With DD-PBE0 on HSE06 geometries, we obtain for an osmium-for-gallium substitution in β-Ga₂O₃ (charge +1, spin 1, on the Ga site with 6 O at a mean 2.00 Å, about Cs symmetry, nucleus: Ga with 6 O at 1.91 to 2.16 Å, 3.14 Å from the atom with the most spin, mean of 2 alike) (remark: the isotropic part lacks core polarization) a Fermi contact term for ⁶⁹Ga of 40.1 MHz and a dipolar hyperfine coupling T(⁶⁹Ga) (A∥ = A_iso + 2T) of 1.46 MHz.